DFT results

Task: estimate the HSE result for interstitial C near the interface of nitrided SiO2 on 4H-SiC(11-20) (7.3 Å into the 4H-SiC from interface 2, bonded to 1 C + 2 Si at charge +2, bonded to 1 C + 3 Si at charge -2) (remark: one site in one model; this method missed its lab check).
Answer: position of the -1/-2 charge transition level relative to the valence-band maximum of 4H-SiC 2.85 eV, EC − ε(-1/-2) of 4H-SiC 0.28 eV, thermodynamic transition level ε(-1/-2) relative to the valence band maximum of amorphous SiO2 5.45 eV and E_CBM(a-SiO2) − ε(-1/-2) 2.02 eV